Simulation summary

MnPd2Au2 (space group C2/m) was studied in r2SCAN meta-GGA, where its Mn-projected spin moment magnitude from a calculation with spin-orbit coupling equals 4.25 μ_B.